1. In4NP2Sb (space group P3m1), P3m1 order with 10% unlike pairs: DFT (LDA) (remark: doubtful: it includes the strain energy of another functional's geometry) energy relative to the P3m1 ordering with 40% unlike pairs -9.776 meV per atom